Computed values

According to HSE06, a Mo interstitial in wurtzite GaN (space group P63mc) (charge +1, spin 1/2, about C3v symmetry, nucleus: Ga with 4 N at 1.93 to 1.96 Å, 3.85 Å from the atom with the most spin, mean of 3 alike) (remark: the isotropic part lacks core polarization) has an isotropic hf interaction constant a of ⁶⁹Ga of 20.2 MHz and a b(⁶⁹Ga) (axial hf term, A∥ = a + 2b) of 1.10 MHz.